First-principles data

germanium, O_i–O_i, at the measured lattice, charge 0, Cs symmetry, atom: one of the defect's two O, with 2 Ge as neighbours | r2SCAN | single-atom (Einstein) wavenumber (stiffest axis, with all other atoms held) 753 cm-1 | single-atom (Einstein) wavenumber (middle axis, with all other atoms held) 448 cm-1 | single-atom (Einstein) wavenumber (softest axis, with all other atoms held) 156 cm-1
sinoite (disilicon dinitride oxide), C_N defect, charge 0, C1 symmetry, atom: the defect's C, with 3 Si as neighbours | r2SCAN | single-atom (Einstein) wavenumber (stiffest axis, with all other atoms held) 926 cm-1 | single-atom (Einstein) wavenumber (middle axis, with all other atoms held) 905 cm-1 | single-atom (Einstein) wavenumber (softest axis, with all other atoms held) 437 cm-1
alpha-quartz SiO2 in P3221, Mg on Si's site, charge -2, C2 symmetry, atom: the defect's Mg, with 4 O as neighbours | RPBE at r²SCAN's lattice | single-atom (Einstein) wavenumber (stiffest axis, with all other atoms held) 452 cm-1
silicon, Cl_i–C_Si, charge -1, Cs but nearly C3v symmetry, atom: the defect's C, with 3 Si as neighbours | r2SCAN | single-atom (Einstein) wavenumber (stiffest axis, with all other atoms held) 657 cm-1 | single-atom (Einstein) wavenumber (middle axis, with all other atoms held) 654 cm-1 | single-atom (Einstein) wavenumber (softest axis, with all other atoms held) 418 cm-1